monoclinic ordered HgS$_{0.5}$Se$_{0.5}$ (Cm) by GGA-PBEsol => max. Γ phonon freq. (computed cell) 259.1 cm^-1
rhombohedral ZnO (R-3m), lattice fixed to that of NiO by GGA-PBEsol => max. Γ phonon freq. (computed cell) 583.8 cm^-1
orthorhombic NaBTe$_{2}$ (Amm2) by MACE-MPA-0 (machine-learned potential) (remark: doubtful: it relaxed to a cell whose proportions differ from the given one's by over 8%) => max. Γ phonon freq. (computed cell) 644.5 cm^-1
CuO (Fm-3m) by SevenNet-0 (machine-learned potential) => max. Γ phonon freq. (computed cell) 306.3 cm^-1
face-centered cubic Au by MACE-MPA-0 (machine-learned potential) => max. Γ phonon freq. (computed cell) 129.3 cm^-1
CdO, sheet, -1.2% biaxial strain in its plane by PBE+D3(BJ) => max. Γ phonon freq. (computed cell) 501.0 cm^-1, energy difference ΔE with respect to the unstrained lattice 3.284 meV/atom, average in-plane stress (tensile positive) -0.939 N/m
rhombohedral NbAgO$_{3}$ (R3c) by GGA-PBEsol => max. Γ phonon freq. (computed cell) 866.0 cm^-1
orthorhombic NbNiO$_{4}$ (Immm), lattice fixed to that of FeNbO$_{4}$ by PET-OMat-S (machine-learned potential) => max. Γ phonon freq. (computed cell) 701.6 cm^-1
orthorhombic ordered Sn$_{0.25}$Ge$_{0.5}$Si$_{0.25}$O$_{2}$ (Pmmm) by rigid-ion Morse (force field) => max. Γ phonon freq. (computed cell) 999.7 cm^-1, energy difference ΔE with respect to the Imm2 ordered configuration 1.928 meV/atom
orthorhombic GeO (Pbcm) by rev-vdW-DF2 => max. Γ phonon freq. (computed cell) 516.5 cm^-1
WTeMoO9 (P-3m1), P-3m1 order with 100% unlike pairs by PET-OMat-S (machine-learned potential) => max. Γ phonon freq. (computed cell) 985.8 cm^-1, energy difference ΔE with respect to the P3m1 ordered configuration -0.238 meV/atom
rhombohedral MnSe (R-3m), under an applied pressure of 6 GPa by GGA-PBE => max. Γ phonon freq. (computed cell) 186.0 cm^-1, largest single-site spin moment (m$_{max}$) 4.039 Bohr magnetons
cubic perovskite TlNiF3 (Pm-3m) by r²SCAN => max. Γ phonon freq. (computed cell) 472.9 cm^-1, largest single-site spin moment (m$_{max}$) 1.721 Bohr magnetons
tetragonal TaAgO$_{3}$ (P4/mbm), lattice fixed to that of NaTaO$_{3}$ by GGA-PBE => max. Γ phonon freq. (computed cell) 863.5 cm^-1
ThHf2O6 (C2/c), on the lattice of ThTi2O6 by GGA-PBEsol => max. Γ phonon freq. (computed cell) 798.7 cm^-1
tetragonal TiHfPbCaO$_{6}$ (P-42$_{1}$m) by MACE-MPA-0 (machine-learned potential) => max. Γ phonon freq. (computed cell) 794.8 cm^-1, energy difference ΔE with respect to the I-4 ordered configuration 0.274 meV/atom